Computed values

| crystal | space group | functional | remark | ΔHf [eV/atom] |
|---|---|---|---|---|
| ordered CoGa0.5Al0.5 | P4/mmm, No. 123 | BEEF-vdW | - | -0.4 |
| In7Zn2 | P-31m, No. 162 | vdW-DF-C09 | - | 0.1 |
| AlAs7Au3In3 | R3m, No. 160 | BEEF-vdW | doubtful: it includes the strain energy of another functional's geometry | 0.0 |
| BaRhAg2 | R3m | r2SCAN | - | -0.1 |
| NiCo3 | Pm-3m | PBEsol | - | 0.0 |
| Cd2GeSiSr2 | P4mm, No. 99 | LDA | - | -0.5 |
| HfN2Sc | R-3m, No. 166 | SG4 | - | -2.0 |
| MgPd2Sn | Fm-3m | PBEsol+D3(BJ)-ATM | - | -0.8 |
| Ca2CuNPt | P4/mmm, No. 123 | PBEsol | - | -0.6 |
| Ag2Se2SnTe | Cmc21, No. 36 | PET-OMat-S (machine-learned potential) | - | -0.2 |
| InLuO8V2 | I-4m2, No. 119 | PBEsol | - | -2.5 |
| CuInTi | P63/mmc, No. 194 | PBEsol | - | -0.1 |
| Sr2CoO2Cl2 | I4/mmm | PBEsol | - | -2.1 |
| IrMg2Si2 | P4/mbm, No. 127 | mBEEF | - | -0.4 |
| Cu2GaTi | P4/mmm, No. 123 | TM | - | -0.2 |
| As2GaIn3P2 | Amm2, No. 38 | AM05 | doubtful: it includes the strain energy of another functional's geometry | -0.2 |